DFT results

1. Br$_{3}$CaIn [Cmcm]: r²SCAN+rVV10 with independent particles and HSE06's gap ion-clamped dielectric constant within the independent-particle approximation (IPA) 4.12, Abbe value 17.6, difference in optical absorption threshold between polarizations 0.49 eV, abs. coeff. (589 nm) 0.00 per μm
2. AsO$_{2}$ [C2/c]: r²SCAN with independent particles and G0W0's gap ion-clamped dielectric constant within the independent-particle approximation (IPA) 4.53, Abbe value 33.0, difference in optical absorption threshold between polarizations 0.45 eV, abs. coeff. (230 nm) 22.86 per μm
3. CsKTe3 [Imm2]: r²SCAN+rVV10 with independent particles and HSE06's gap ion-clamped dielectric constant within the independent-particle approximation (IPA) 9.59, difference in optical absorption threshold between polarizations 1.05 eV, theoretical maximum solar cell efficiency for a film 500 nm thick 15.8 %
4. CsSnF3 [Pm-3m]: r²SCAN with independent particles and HSE06's gap ion-clamped dielectric constant within the independent-particle approximation (IPA) 3.46, difference in optical absorption threshold between polarizations 0.00 eV, theoretical maximum solar cell efficiency for a film 500 nm thick 15.5 %, abs. coeff. (589 nm) 0.00 per μm
5. ClInS [R3m]: r²SCAN+rVV10 with independent particles and r²SCAN+rVV10's gap ion-clamped dielectric constant within the independent-particle approximation (IPA) 5.03, Abbe value 11.9, difference in optical absorption threshold between polarizations 0.23 eV
6. GeInSe$_{3}$ [R-3]: r²SCAN+rVV10 with independent particles and r²SCAN+rVV10's gap ion-clamped dielectric constant within the independent-particle approximation (IPA) 9.13, difference in optical absorption threshold between polarizations 0.40 eV
7. BaNb2WSe6 [P-6], gap: own, wavelength: 589, thickness: 500: r²SCAN with independent particles and r²SCAN's gap ion-clamped dielectric constant within the independent-particle approximation (IPA) 10.93
8. Cl$_{2}$FSc [Immm]: r²SCAN+rVV10 with independent particles and HSE06's gap ion-clamped dielectric constant within the independent-particle approximation (IPA) 3.12, Abbe value 32.9, difference in optical absorption threshold between polarizations 0.69 eV, abs. coeff. (589 nm) 0.00 per μm
9. As$_{2}$CdLi$_{4}$ [Pmm2]: r²SCAN+rVV10 with independent particles and r²SCAN+rVV10's gap ion-clamped dielectric constant within the independent-particle approximation (IPA) 9.72, difference in optical absorption threshold between polarizations 0.14 eV
10. C$_{2}$Na$_{2}$Pd [P-3m1]: r²SCAN+rVV10 with independent particles and HSE06's gap ion-clamped dielectric constant within the independent-particle approximation (IPA) 6.24, difference in optical absorption threshold between polarizations 0.16 eV, theoretical maximum solar cell efficiency for a film 500 nm thick 17.3 %, abs. coeff. (589 nm) 10.15 per μm
11. MgNa$_{5}$SbSn [R3m]: r²SCAN+rVV10 with independent particles and r²SCAN+rVV10's gap ion-clamped dielectric constant within the independent-particle approximation (IPA) 13.55, difference in optical absorption threshold between polarizations 0.27 eV
12. β-NNbO: r²SCAN with independent particles and HSE06's gap ion-clamped dielectric constant within the independent-particle approximation (IPA) 8.42, Abbe value 10.7, difference in optical absorption threshold between polarizations 0.27 eV, theoretical maximum solar cell efficiency for a film 500 nm thick 4.4 %, abs. coeff. (589 nm) 0.00 per μm